Calculated properties

WReS4 [Pm]; DFT-LDA (remark: doubtful: it includes the strain energy of another functional's geometry); ΔHf: -0.78 eV/atom
FeCo2Ni [P4mm]; r2SCAN meta-GGA (remark: doubtful: it includes the strain energy of another functional's geometry); ΔHf: -0.04 eV/atom
PbCaVO4 [I4mm]; GGA-PBE (remark: doubtful: it includes the strain energy of another functional's geometry); ΔHf: -2.26 eV/atom
Pd6GeSi2 [P-6]; GGA-PBE; ΔHf: -0.64 eV/atom
CdPb3SeTe3 [P4/mmm]; PW91; ΔHf: -0.40 eV/atom
Mg2Zn3O5 [Imm2]; MACE-MPA-0 (machine-learned potential); ΔHf: -2.04 eV/atom
Sr2IrSnO6 [P4/mmm]; SevenNet-0 (machine-learned potential); ΔHf: -1.87 eV/atom
SnMoSe3Te, isolated sheet; PET-OMat-S (machine-learned potential); ΔHf: -0.20 eV/atom
HfSi [Cmmm]; GGA-PBE; ΔHf: -0.45 eV/atom [experiment: HfSi (Pnma): formation enthalpy -34 kcal/mol (298 K, listed as formation energy)]
ReSSe [P-3m1]; rSCAN (remark: doubtful: it includes the strain energy of another functional's geometry); ΔHf: -0.22 eV/atom
CoPdGe2 [P2_1]; r2SCAN meta-GGA (remark: doubtful: it includes the strain energy of another functional's geometry); ΔHf: -0.08 eV/atom
PbHfO3 [P4mm]; MS2; ΔHf: -2.70 eV/atom
SnReSe2Te2 [Pm]; LAK (remark: doubtful: it includes the strain energy of another functional's geometry); ΔHf: 0.02 eV/atom
ScInN2 [R-3m]; r2SCAN meta-GGA (remark: doubtful: it includes the strain energy of another functional's geometry); ΔHf: -1.03 eV/atom
Co3Ge2Se2 [R-3m]; PET-OMat-S (machine-learned potential); ΔHf: -0.10 eV/atom
TaSnSe3Te [P3m1]; rVV10; ΔHf: -0.33 eV/atom
Tm2Mn3Sb3O14 [C2/m]; PBE+U; ΔHf: -2.48 eV/atom
CdMn3Te4 [P-3m1]; PET-OMat-S (machine-learned potential) (remark: not the ground state); ΔHf: -0.14 eV/atom
WMoSe2Te2 [P-6m2]; rev-vdW-DF2; ΔHf: -0.34 eV/atom
Ge9Si [R3m]; revTPSS (remark: doubtful: it includes the strain energy of another functional's geometry); ΔHf: 0.02 eV/atom
Li4Ag2ZnGe [R3m]; GGA-PBE (remark: doubtful: it includes the strain energy of another functional's geometry); ΔHf: -0.26 eV/atom
CuPt [Pm-3m]; PET-MAD-S 1.6 (machine-learned potential); ΔHf: -0.13 eV/atom
CdS [P63mc]; MACE-MPA-0 (machine-learned potential); ΔHf: -0.65 eV/atom [experiment: CdS (ZnS type): formation enthalpy -162 kJ/mol]
CoPtSi4 [R-3m]; r2SCAN meta-GGA (remark: doubtful: it includes the strain energy of another functional's geometry); ΔHf: -0.42 eV/atom
MgSnAs2 [R3m]; r2SCAN meta-GGA (remark: doubtful); ΔHf: -0.36 eV/atom
Co4MgGe [P-6m2]; PW91; ΔHf: 0.10 eV/atom
Sr2ZrHfO6 [I4/m]; GGA-PBEsol; ΔHf: -3.44 eV/atom
CaHgPbSe3 [P-6]; GGA-PBE; ΔHf: -0.50 eV/atom
YScGaN3 [I4mm]; GGA-PBE; ΔHf: -1.10 eV/atom
SnZnO2 [P4mm]; r2SCAN meta-GGA (remark: doubtful: it includes the strain energy of another functional's geometry); ΔHf: -1.24 eV/atom
Na2Cu2WO6 [C2/m]; GGA-PBEsol; ΔHf: -1.47 eV/atom
NiHfO3 [R-3]; AM05 (remark: doubtful: it includes the strain energy of another functional's geometry); ΔHf: -2.24 eV/atom